{"compound": "cobalt solute at the Σ7 CSL symmetric tilt boundary (321)[-111] in fcc iridium", "system": "segregation site: most compressed Ir, boundary area per solute atom = 0.83 nm²", "method": "r²SCAN", "remark": "this method missed its lab check", "segregation energy from a substitutional site in bulk Ir (negative if bound) [eV]": 0.03}